When an isolated HfO₂(010) slab of 6 cation layers cleaved from the bulk polar orthorhombic Pmn21 phase (indexed with a = 3.4 Å, b = 5.1 Å, c = 3.8 Å, coverage of 1 H₂O per 26 Å² on each surface) is calculated with r2SCAN+rVV10 (remark: not checked against measurements), the cation layer 1–2 spacing change vs. bulk (layer 1 at surface, avg. of both sides) is 0.9 %, the cation layer 2–3 spacing change vs. bulk (layer 1 at surface, avg. of both sides) is -0.1 % and the cation layer 3–4 spacing change vs. bulk (layer 1 at surface, avg. of both sides) is 0.1 %.
We ran r2SCAN+rVV10 on the band of the O-H stretch of hydrogen-bonded OH bonded to two Zn (one mode per cell) at the reacting site before the step O-H* + O-AlMe2* → (O)2AlMe* + CH4 (earlier: AlMe3 monomer binds at O-H and loses Me as CH4) on a-InGaZnO₄ surface at a coverage of 6.9 OH/nm² (1.2 nm² supercell) (remark: one small patch, and a learned potential made the glass) and found that its mean bond distance of the stretching bonds is 0.974 Å and its d(H···O) is 2.04 Å.
When the Ag_{Zn}-Li_{Zn} associate in wurtzite ZnO in No. 186 (energetically preferred configuration in each charge state) is calculated with r²SCAN (remark: the pair may not be bound; not checked against measurements), the lowest principal elastic dipole moment at charge -2 and E_F = E_v (positive sign: defect expands the lattice) is 1.9 eV, the median eigenvalue of P_ij for q = -2 and E_F = E_v (positive = lattice expansion) is 2.1 eV and the P_max(q = -2, E_F = E_VBM), largest eigenvalue of the elastic dipole tensor (positive = expansion) is 2.9 eV.
We ran r²SCAN on an added sulfur atom in amorphous Ti₃₇Al₂₇C₃₆ (in one cell, at the highest saddle of the easiest endless path, with nearby atoms Al 2.39, Al 2.41, Ti 2.45, Ti 2.45, Ti 2.55, Al 2.74 Å away, without zero-point energy) (remark: not checked against measurements; for H in metallic glasses such barriers are mostly above the measured ones; a learned potential made the glass) and found that its E_a,perm (per atom, vs. triplet S₂ gas) is 0.06 eV.
We ran RPBE on a single Ag atom adsorbed at the B step edge (triangular microfacet) of Mg(0001) (remark: the same calculation in r2SCAN+rVV10 missed its lab check on metal adatoms; the adatom is metastable, as it's lower once it enters or rearranges the surface) and found that its adsorption energy at the base of the step, with respect to an isolated atom (negative means binding) is -2.279 eV.
We ran optB88-vdW//rev-vdW-DF2 on the reaction NiCl2* → NiCl* + Cl* on Ni-terminated δ-Ni2Si(100) (axes b < a < c) precovered with 11.5 H per nm² (1.05 nm² cell) (remark: this method puts whole depositions too far uphill; the layer rearranges into a higher form than its reference, and a lower one may exist) and found that its ΔE_rxn (species adsorbed separately) is -0.57 eV.
We ran harmonic transition-state theory on RPBE//rev-vdW-DF2 on the reaction Ru(dmpd)2* → Ru(CH3C(CH2)CHC(CH2)CH2)(dmpd)* + H* on Ru(10-15) precovered with 1.2 dmpd per nm² (1.69 nm² cell, dmpd: 2,4-dimethylpentadienyl) (remark: may be too fast, as any rise to the separated fragments isn't counted) and found that its log10 of the reactive sticking coefficient at 300 °C, neglecting site blocking by the layer is -16.1.
When a shorted capacitor of monoclinic (P21/c) Hf0.5Zr0.5O2 (001) between RuAl(110) electrodes (8 cation planes thick, ordered alloy, clamped to the polar phase's lattice, twofold axis a along the polar phase's long axis, CsCl-type RuAl strained to fit the film, abrupt single-domain model) is calculated with r2SCAN+rVV10 (remark: not checked against measurements), the out-of-plane electric field strength in the film is 0.0 MV/cm.
We ran r2SCAN with semicore states on an O atom (bonded to 1 In and 2 Ga at 1.81 to 2.12 Å) in In-Ga-O in the amorphous phase (In:Ga at. ratio 1:1) (pristine structure from quench run 7) (remark: such values missed their lab check; a learned potential made the glass) and found that its nuclear quadrupole coupling constant C_Q of ¹⁷O is 5.41 MHz.
When RuCl₃(ads) on RuAl(110) with Al/Ru termination is calculated with detailed balance with unit sticking on optB88-vdW//rev-vdW-DF2 (remark: the same calculation in rev-vdW-DF2 missed its lab check on binding energies; some starts fell apart, so it may be short-lived), the lg(k_des/s⁻¹) at T = 200 °C is -32.0, the lg(k_des/s⁻¹) at T = 300 °C is -23.1 and the lg(k_des/s⁻¹) at T = 400 °C is -17.0.
When Mg on Hf's site next to N on O's site in HfZrO4 in Pc (polar orthorhombic phase, Hf and Zr in alternate (001) planes, charge +2, at a 3-fold site of O, C1 symmetry, local vibrational mode: the highest of 2) is calculated with RPBE at r2SCAN's lattice (remark: its lab check passed, but had no case like this), the ν_harm is 1093 1/cm.
We ran LAK on r2SCAN geometries on an O atom (bonded to 1 In and 2 Ga; 2.39 Å from the defect) at an O vacancy holding one H (charge -1; as H on metal; the missing O was bonded to 2 Ga and 1 Zn; nearest metals Ga at 1.3 Å, Ga at 1.7 Å, Zn at 2.1 Å, Ga at 3.0 Å and Ga at 3.5 Å) in a-InGaZnO (In:Ga:Zn = 1:4:1) (remark: such values missed their lab check; a learned potential made the glass; metals trap two of the electrons, and in HSE06 such forms are almost never as stable as charge +1) and found that its nuclear quadrupole coupling constant C_Q of ¹⁷O is 5.51 MHz.
We ran r2SCAN+rVV10 on a freestanding ZrO₂ membrane with (001) faces and 6 cation layers, derived from the monoclinic P21/c polymorph ((2×1) surface supercell, unpassivated, 2 Dy_Zr + 1 V_O per 54 Å², dopants in the central layers) (remark: not checked against measurements; includes the doped film's leaving its phase; the k-mesh can miss a band edge; 4f levels left out) and found that its ionization potential (IP) at the face with the higher vacuum level is 8.08 eV, its ionization potential (IP) at the face with the lower vacuum level is 8.05 eV, its higher-vacuum-level-side electron affinity is 3.86 eV, its χ (surface with lower E_vac) is 3.83 eV and its computed energy band gap (counting any surface states) is 4.22 eV.
We ran r²SCAN on a free-standing 0.79 nm diameter [110] nanowire of Al3Hf in I4/mmm (D022 structure, 16 atoms per repeat, as Al12Hf4, 300 K, current along the wire) (remark: not checked against measurements; magnetic here, unlike the bulk, perhaps spuriously; another spin state competes; very sensitive to the Fermi level) and found that its G_ball (ΔE_F = -0.2 eV) is 3.99 G₀, its G_ball (ΔE_F = -0.1 eV) is 3.25 G₀, its G_ball (ΔE_F = +0.1 eV) is 2.11 G₀ and its G_ball (ΔE_F = +0.2 eV) is 2.32 G₀.
We ran r2SCAN molecular dynamics on the recoil ejection of Br from the surface of initially adsorbate-free Al(111) slab with Br added at an areal density of 4.8 nm⁻² (kick along the outward normal to the Br atom, which has 1 Br-Al bond to the surface and is outermost, 0.83 nm² cell at 0 K, one trajectory after a recoil of 3.912 eV, the departing fragment being the kicked atoms with any ligands that hung on them, less any that have broken away) and found that its backward pull on the departing fragment at 16.99 fs is 1.12 eV/Å, its backward pull on the departing fragment at 36.05 fs is 1.65 eV/Å, its backward pull on the departing fragment at 57.65 fs is 1.69 eV/Å, its backward pull on the departing fragment at 81.03 fs is 0.60 eV/Å, its backward pull on the departing fragment at 108.3 fs is 0.85 eV/Å and its backward pull on the departing fragment at 143.36 fs is 1.15 eV/Å.
We ran RPBE on a regular Si-O bond near the interface of SiO2 on the polar faces of 4H-SiC (model 4) (1.4 Å into the amorphous SiO2 from interface 1, the Si face, (0001), of 4H-SiC against SiO2, total charge 0, reaction: Si-O + H2 → Si-H + H-O) (remark: one path at one site in one model; not checked against measurements) and found that its initial-state energy on the reaction path, measured from the bare neutral site and isolated H₂ is 0.20 eV, its E_TS relative to neutral site + H₂(g) is 2.55 eV and its energy of the final state with respect to the neutral site plus free H₂ is 1.68 eV.